Simulation summary

| formula | functional | shortest C–Ru bond length between adsorbate and surface [angstrom] | shortest H–Ru bond length between adsorbate and surface [angstrom] | longest carbon-hydrogen bond length in the adsorbate [angstrom] | r_max(C–C), adsorbate-internal bonds [angstrom] |
|---|---|---|---|---|---|
| CH3CH2CH2 adsorbed on Ru(10-11) | rev-vdW-DF2 | 2.26 | 1.93 | 1.17 | 1.53 |